compound & symmetry & system & functional & remark & result \\
\hline
Ca5As7P & Cm & - & DFT-r2SCAN & - & volume per atom 25.0 Å3/atom \\
In$_4$IrNi & P4/mmm & keeping the IrNiSn$_4$ lattice & DFT-HSE06 & without LO-TO splitting & top zone-centre optical mode 177 cm⁻¹ \\
tricalcium silicate & P-43m & - & r2SCAN+D4 & - & static k value 10.0 \\
Se$_4$Si$_3$ & C2/m & - & PET-OMAD-S (machine-learned potential) & - & lowest zone-centre optic mode frequency (negative when imaginary) 88.70 cm⁻¹ \\